Calculated properties

CsRbNaSb (space group P-3m1)
functional: HSEsol
net magnetic moment: 0.00 μB per atom

CaZr(BO3)2 (space group P63/m)
functional: hybrid DFT (HSE06)
calculated band gap: 6.23 eV